RbNdTa2O7 (P4/mmm), (100) surface, ending in RbNdO2 over Ta2O5, from the bulk band edges; r2SCAN meta-GGA (remark: 4f levels left out); conduction band minimum below the vacuum level: 2.02 eV
(210)-oriented zinc-blende MgTe surface, half a layer of Te termination above Mg, from the bulk band edges; HSE06 hybrid DFT; conduction band minimum below the vacuum level: 3.64 eV
(101)-oriented AgTaO3 surface (P4/mbm, no. 127), O termination above AgTaO, from the bulk band edges; r2SCAN meta-GGA; conduction band minimum below the vacuum level: 4.30 eV
(311)-oriented ZrAuIn surface (F-43m, no. 216), half a layer of Au termination above In, from the bulk band edges; HSE06 hybrid DFT; conduction band minimum below the vacuum level: 3.89 eV
BaSrMnWO6 (F-43m), (111) surface, ending in half a plane of Mn over BaO3, from the bulk band edges; HSE06 hybrid DFT; conduction band minimum below the vacuum level: 0.72 eV
(100)-oriented AgBiF4 surface (P4/mmm, no. 123), half a layer of BiF2 termination above AgF2, from the bulk band edges; HSE06 hybrid DFT; conduction band minimum below the vacuum level: 2.62 eV
Mg3HgTe4 (P-43m), (100) surface, ending in half a plane of Mg over 2 Te, from the bulk band edges; HSE06 hybrid DFT; conduction band minimum below the vacuum level: 4.75 eV
(11-1)-oriented ZrTiO4 surface (P2/c, no. 13), 2 O termination above O, from the bulk band edges; HSE06 hybrid DFT; conduction band minimum below the vacuum level: 3.70 eV
(100)-oriented SnSiS3 surface (P21/c, no. 14), half a layer of S termination above Si, from the bulk band edges; HSE06 hybrid DFT; conduction band minimum below the vacuum level: 3.54 eV
(111)-oriented LiBa2Cu3O6 surface (Fmmm, no. 69), O termination above LiCu2O3, from the bulk band edges; r2SCAN meta-GGA; conduction band minimum below the vacuum level: 3.67 eV
(013)-oriented Ba4TeSe2S surface (Imma, no. 74), half a layer of Ba termination above Se3S, from the bulk band edges; r2SCAN+rVV10; conduction band minimum below the vacuum level: 1.66 eV
(001)-oriented SrRuO4 surface (I41/a, no. 88), 2 O termination above SrRu, from the bulk band edges; r2SCAN meta-GGA; conduction band minimum below the vacuum level: 4.53 eV
(100)-oriented β-MnO2 surface, O termination above Mn, from the bulk band edges; HSE06 hybrid DFT; conduction band minimum below the vacuum level: 6.90 eV; vs experimental value: MnO2 (β, P42/mnm): electron affinity = 5.29 eV (pyrolytic, high vacuum after heat treatment)
CuIn5S8 (F-43m), (100) surface, ending in half a plane of Cu over 2 S, from the bulk band edges; r2SCAN meta-GGA; conduction band minimum below the vacuum level: 5.17 eV
(10-14)-oriented La2FeAlO6 surface (R-3, no. 148), 2 O termination above La2FeAlO2, from the bulk band edges; r2SCAN+U; conduction band minimum below the vacuum level: 3.58 eV
(10-14)-oriented SrZn(CO3)2 surface (R-3, no. 148), O termination above O and C, from the bulk band edges; HSE06 hybrid DFT; conduction band minimum below the vacuum level: 1.27 eV
(001)-oriented SbAs3Se6 surface (P21/m, no. 11), Se termination above As, from the bulk band edges; HSE06 hybrid DFT; conduction band minimum below the vacuum level: 4.36 eV
(101)-oriented MgFeCrO4 surface (Imma, no. 74), half a layer of Fe termination above Mg, from the bulk band edges; r2SCAN+U; conduction band minimum below the vacuum level: 2.30 eV
AgGaTeSe (I212121), (011) surface, ending in Ag over Te, from the bulk band edges; HSE06 hybrid DFT; conduction band minimum below the vacuum level: 4.20 eV
(001)-oriented TlF surface (Pbcm, no. 57), TlF termination above TlF, from the bulk band edges; HSE06 hybrid DFT; conduction band minimum below the vacuum level: 2.64 eV
NaBa2ReO6 (Fm-3m), (111) surface, ending in half a plane of Na over Ba, from the bulk band edges; HSE06 hybrid DFT; conduction band minimum below the vacuum level: 1.37 eV
(11-20)-oriented La3AuSiS7 surface (P63, no. 173), half a layer of Au2Si2S2 termination above S, from the bulk band edges; r2SCAN meta-GGA; conduction band minimum below the vacuum level: 3.88 eV
(110)-oriented Ba3BiRuIrO9 surface (Cc, no. 9), BaBi0.5 (out of Ba2Bi2) termination above O and 2 O, from the bulk band edges; HSE06 hybrid DFT; conduction band minimum below the vacuum level: 2.28 eV
(01-11)-oriented Rb3Er(PO4)2 surface (P-3m1, no. 164), half a layer of Rb termination above O, from the bulk band edges; r2SCAN meta-GGA (remark: 4f levels left out); conduction band minimum below the vacuum level: -0.41 eV